Computed values

Within DFT-LDA, a neutral Cd vacancy (next to 2 S and 2 Se) in Cd2Zn4S5Se (space group Cm) (36-atom cell, from the pure elements) (remark: doubtful: it includes the strain energy of another functional's geometry) is found to have an E_f of 3.4 eV.